Formula	Space group	Functional	Hill-averaged shear modulus G_H [GPa]	Hill Young's modulus E_H [GPa]	Elastic tensor component C11 [GPa]	Elastic tensor component C12 [GPa]	Elastic tensor component C13 [GPa]	Elastic tensor component C33 [GPa]
Hf2RhPd3 intermetallic	P4mm, no. 99	PET-MAD-S 1.6 (machine-learned potential)	38.44	106.9	189.9	178.5	126.0	220.1